crystal	space group	system	method	remark	result
gas-phase oxidative addition Ru(cymene) + NH3 → RuH(cymene)(NH2)	-	cymene: p-cymene	ωB97M-V//ωB97X-D3(BJ) (ωB97X-V for some structures)	this method missed its lab check on activation energies	activation enthalpy at 298 K (from separated reactants, singlet path) 26.6 kJ/mol
(0001) face of ruthenium with atomic oxygen adsorbed in one of every four hcp hollows (2×2 periodicity)	-	tetrakis(ethylmethylamido)hafnium adsorbed, 1.01 nm² cell, gas at 10 Pa	transition-state theory on rev-vdW-DF2//r²SCAN+rVV10	not checked against measurements; crowded by its periodic images	log10 of the equilibrium fractional coverage by the intact molecule, ignoring reactions (250 °C) 0.0
dissociative electron attachment to gas-phase BCl producing B⁻ and Cl	-	-	r²SCAN-D4//ωB97X-D3(BJ)	not checked against measurements	thermochemical threshold energy at 0 K 4.68 eV
dried amorphous SiO₂ substrate with exposed, strained silicon sites and 1.4 × 10¹⁴ free OH groups per cm²	-	Al atom (in C2H6Al; bonded to 2 C, and to 2 O of the surface) of reacted AlMe3 (split into C2H6Al (on O) and CH3 (on Si)), coverage 0.69 per nm²	r²SCAN+rVV10	one small patch, and a learned potential made the glass; the surface is metastable, as it has a lower form; other products may be lower	shortest bond length Al-C 1.93 Å; longest bond length Al-C 1.95 Å; shortest bond length Al-O (to the surface) 1.73 Å; longest bond length Al-O (to the surface) 2.11 Å; height above the adsorbate-free surface's top heavy atom -0.6 Å
titanium monosilicide	Pnma, #62	interstitial N diffusion	RPBE on rescaled r²SCAN geometries	not checked against measurements	migration barrier for diffusion in three dimensions (without zero-point energy) 1.40 eV; migration barrier for diffusion in three dimensions (with zero-point energy from r2SCAN) 1.39 eV
a Ga dangling bond (backed by two As and one O) near the interface of Al2O3 on cation-terminated In0.5Ga0.5As(001)	-	0.5 Å into the In0.5Ga0.5As from interface 2, the lower cation-terminated (001) face of In0.5Ga0.5As against Al2O3, total charge 0, reaction: Ga-H + H2O → Ga-OH + H2	r²SCAN+rVV10	one path at one site in one model; an end point may not be fully relaxed; more than one step, with one saddle converged; the path dips below its end; the products have a lower arrangement; not checked against measurements	reverse barrier 0.43 eV
H_i in a-In-Ga-O (In:Ga = 3:1)	-	180-atom sample no. 7, Fermi level at the conduction band minimum, against ½H2	HSE06 (relaxed in HSE06)	a learned potential made the glass; the activation energy is too high, to judge by measurements	lowest formation energy plus long-range migration barrier (charge +1) 0.03 eV
bare Cu(111)	-	reaction Ru(EtCp)2 → Ru(EtCp)* + EtCp* (Ru(EtCp)2 = bis(ethylcyclopentadienyl)ruthenium) at a full inhibitor layer of benzenethiol (bound by PhSH → C6H5S* + ½ H2; 5.4 per nm²), less one molecule per cell,, 1.48 nm² cell, gas at 10 Pa	transition-state theory on rev-vdW-DF2//r²SCAN+rVV10	not checked against measurements; a surface atom is drawn up, over an unknown barrier; from a constrained structure, not a true saddle; with estimated vibrations	log10 of the rate constant of the reaction from the adsorbed state in s⁻¹ (250 °C) -21.3
gas-phase reaction SiI4 → SiI3 + I	-	-	a collision-limit estimate on ωB97M(2)//PBE0-D3(BJ)	not checked against measurements	log10 of an upper bound on the high-pressure rate constant in s⁻¹ (200 °C) -12.6; log10 of an upper bound on the high-pressure rate constant in s⁻¹ (300 °C) -7.3; log10 of an upper bound on the high-pressure rate constant in s⁻¹ (400 °C) -3.5
amorphous In-Ga-Zn-O (In:Ga:Zn = 1:1:2)	-	O atom (bonded to 1 Ga and 2 Zn; 1.91 Å from the defect) at interstitial H (charge -1; as a hydroxyl; nearest metals Zn at 2.3 Å, In at 2.5 Å, In at 2.8 Å, Zn at 2.8 Å and Ga at 3.1 Å)	r2SCAN	such values missed their lab check; a learned potential made the glass; it may ionize in a larger cell; metals trap two of the electrons, and in HSE06 such forms are almost never as stable as charge +1; includes a lasting rearrangement of the glass	quadrupole coupling C_Q of ¹⁷O 3.49 MHz; field-gradient asymmetry η 0.37
HfO2	-	recoiling O atom, monoclinic baddeleyite structure, axes a < b < c, β = 99°, bonded to 4 Hf, 192-atom cell at 0 K, kicked along [0.17 -1 0.28], 30° from pointing at a bonded neighbour, on a line that passes 1.1 Å from the Hf atom 1.9 Å ahead, one trajectory after a recoil of 35.7 eV	r2SCAN	not checked against measurements	energy stored in the relaxed damage 5.56 eV
SiH2(NMe2)2 adsorbed on bare NiAl(110)	-	coverage 1.08 per nm², intact	rev-vdW-DF2	-	shortest bond from adsorbate Si to surface Ni 2.29 Å
bare W(110)	-	reaction AlMe2(OiPr) → AlC4H10O* + CH3* (AlMe2(OiPr) = isopropoxodimethylaluminium) at a full inhibitor layer of bis(dimethylamino)dimethylsilane (bound by SiMe2(NMe2)2 → SiC4H12N* + C2H6N*; 1.3 per nm²), less one molecule per cell,, 1.48 nm² cell, gas at 10 Pa	transition-state theory on rev-vdW-DF2//r²SCAN+rVV10	not checked against measurements; with estimated vibrations	log10 of the rate constant of the reaction from the adsorbed state in s⁻¹ (250 °C) 12.4
GeCl₄ adsorbed on single-layer MoS₂ without a substrate	-	coverage 0.72 per nm², intact	r²SCAN+rVV10	-	net Bader charge on the adsorbate 0.00 e; vacuum level shift on adsorption -0.04 eV
gaseous IrMeCl2	-	name: dichloro(methyl)iridium	PBE0-D3(BJ)//ωB97X-D3(BJ)	not checked against measurements; a ground state's spin is unsure	adiabatic ionization energy 9.18 eV
Ga vacancy with added 3 H near the interface of amorphous SiO2 on amorphous InGaZnO4 (model 2)	-	2.4 Å into the amorphous InGaZnO4 from interface 1	HSE06	one site in one model; includes a wider rearrangement of the stack; an unsure charge correction; not checked against measurements	binding energy (positive if bound) relative to 3 free H atoms (Fermi level at the VBM of amorphous InGaZnO4) 15.34 eV
alpha-aluminum oxide	R-3c, #167	Hf_Al defect	DD-RSH-CAM	this method missed its lab check on levels	zero phonon line (hole capture at charge 0) 8.05 eV; relaxation energy (hole capture at charge 0) 1.15 eV; mean phonon energy (hole capture at charge 0) 94 meV; lower bound on the Huang Rhys factor (hole capture at charge 0) 12.2; classical barrier to nonradiative capture (hole capture at charge 0) 10.31 eV; emission peak if radiative (hole capture at charge 0) 6.90 eV
lone magnesium atom on a free-standing one-layer 1H-TaS₂ membrane with one vacant S column (two S atoms missing)	-	where it lands, in a periodic sheet of 46 atoms	rev-vdW-DF2	-	work function (on the atom's side) 5.35 eV
reaction Rh(chd)* + O* → Rh* + cyclo[CH(O)CHCH2CH2CHCH]* on Rh(211)	-	chd: 1,3-cyclohexadiene	harmonic transition-state theory on rev-vdW-DF2	this method missed its lab check on barriers; the barrier may be too low, as DFT didn't follow the whole path	log10 of the forward rate constant in s⁻¹ (200 °C, per site at unit coverages) -15.1; log10 of the forward rate constant in s⁻¹ (300 °C, per site at unit coverages) -10.3; log10 of the forward rate constant in s⁻¹ (400 °C, per site at unit coverages) -6.8; log10 of the backward rate constant in s⁻¹ (300 °C, per site at unit coverages) 2.6
gas-phase ion-pair formation e⁻ + Si(nBu)Cl2 → Si(nBu)Cl⁺ + Cl⁻ + e⁻	-	-	B2GP-PLYP-D3(BJ)//ωB97X-D3(BJ)	not checked against measurements	thermochemical threshold energy at 0 K 7.73 eV
diamond cubic silicon	Fd-3m, #227	Co_Si defect, charge 0, spin 1/2, about C3v symmetry, nucleus: Si with 4 Si at 2.34 to 2.36 Å, 3.91 Å from the atom with the most spin, mean of 3 alike	r²SCAN on HSE06 geometries	not fully relaxed; may be spin-contaminated; the isotropic part lacks core polarization	isotropic ²⁹Si hyperfine coupling a -23.3 MHz; axial ²⁹Si hyperfine coupling b (A∥ = a + 2b) -3.78 MHz
amorphous InGaZnO4 of low density (4.75 g/cm³)	-	In atom (with a share of the trapped electrons; neighbours O at 2.08, 2.19 and 2.24 Å; nearest metal Zn at 2.59 Å; 1.79 Å from the defect) at an O vacancy (charge 0; the missing O was bonded to 2 In and 1 Zn; nearest metals In at 1.8 Å, Zn at 2.2 Å, In at 2.5 Å, Ga at 3.3 Å and In at 3.6 Å)	LAK ΔSCF on r²SCAN geometries	not checked against measurements; a learned potential made the glass; includes a lasting rearrangement of the glass	core-level In 3d binding-energy shift (relative to its element's mean in the defect-free film) -0.10 eV
Gd-doped 180° (110) domain wall (Gd on the Hf site) in the polar orthorhombic Pca2_1 phase of Hf₀.₅Zr₀.₅O₂	-	with the tetragonal pattern reversed and the polar layers in register, cations ordered in planes that alternate along c, charge -1, defect at (0.5, 0.5, 0) of the non-polar parent's cell, one defect per 74 Å² of wall, wall moving with oxygen crossing the cation plane	LDA on r²SCAN+rVV10 geometries	not checked against measurements; depends on the cell's width; uncorrected for its images' field, which can attract the wall	barrier for the wall to step through the defect (easier direction) 0.171 eV; barrier for the wall to step through the defect (harder direction) 0.412 eV; highest overall climb for the wall to pass the defect (easier direction) 0.424 eV; highest overall climb for the wall to pass the defect (harder direction) 0.467 eV
intermediate in the aqueous cleavage of the Ge-Ge bond of Ge(GeH3)2(OH)-GeH3 (a cluster model of germanium) by HF	-	3 further explicit waters, etchant at 1 mol/L, direct path with no adduct; at this point: with the bond broken and a new group on the center	B3LYP-D4/C-PCM	-	Ge-Ge distance (bond to the leaving group) 4.305 Å; Ge-F distance (new bond) 1.843 Å; angle between the new bond and the bond to the leaving group 84 degrees
wurtzite AlN with In on 4.17% of the cation sites and Lu on 4.17% of the cation sites	-	stress-free, one quasi-random Al44In2Lu2N48 cell	r²SCAN+rVV10	-	effective coordination number of N 3.9; mean bond length of N 1.904 Å
I atom transfer from adsorbed SiHI to the Si-terminated (112) surface of tetragonal MoSi₂, leaving SiH*	-	-	rev-vdW-DF2	not checked against measurements; the surface itself rearranges	reaction energy (each species adsorbed separately) -0.33 eV
a-InGaO (In:Ga = 2:1)	-	Ga atom (bonded to 5 O at 1.86 to 2.04 Å), defect-free, quenched sample 2	r²SCAN with semicore states	such values missed their lab check; a learned potential made the glass	quadrupole coupling C_Q of ⁷¹Ga 9.3 MHz
H-passivated Si₀.₅Ge₀.₅(100)-2×1 surface with one H atom per dimer atom	-	band of the Si-H stretch of SiH bonded to three Ge (one mode per cell) at the reacting site before the step Si-H* + SiMe3(NMe2) → Si-SiMe3* + HNMe2, 1.2 nm² cell	r²SCAN+rVV10	one random arrangement of the alloy	mean length of the stretching bonds 1.492 Å; Cartesian force constant between the bond's two atoms (along the bond) 16.3 eV/Å²
gas-phase reaction Ru(CO)4 → Ru(CO)3 + CO	-	-	PBE0-D3(BJ)	-	Ru-C distance to the leaving ligand in the reactant 1.933 Å; total Wiberg-Mayer bond order to the leaving ligand 0.86; relaxed force constant of the bond that breaks 224 N/m; Bader charge on the leaving ligand in the reactant -0.14 e; electronic dissociation energy to unrelaxed fragments 203 kJ/mol
rutile tin dioxide	-	Cu_Sn defect, in its lowest form at each charge	HSEsol	not checked against measurements	relaxation volume (charge -1, Fermi level at the valence band top) -4.7 Å³; relaxation volume (charge -1, Fermi level at the conduction band bottom) -13.3 Å³
aqueous reaction HF + H7F2N3Si3 (SMILES F[Si]1(F)N[SiH2]N[SiH2]N1) → SiF3(NHSiH2NHSiH2NH2)	-	undissociated molecules at 1 mol/L in pure water, no explicit solvent	r²SCAN-D4/SMD//B3LYP-D4	checked against only a few measurements; the continuum hydrates HF too weakly	Gibbs energy of reaction at 25 °C -48.6 kJ/mol
amorphous In-Ga-Zn-O (In:Ga:Zn = 1:2:1)	-	O atom (bonded to 1 In and 2 Ga; 3.52 Å from the defect) at an O vacancy holding one H (charge +1; as H on metal; the missing O was bonded to 1 In and 2 Ga; nearest metals Ga at 1.9 Å, In at 2.0 Å, Ga at 2.9 Å, In at 3.1 Å and Zn at 3.3 Å)	LAK on r²SCAN geometries	such values missed their lab check; a learned potential made the glass; includes a lasting rearrangement of the glass	quadrupole coupling C_Q of ¹⁷O 3.33 MHz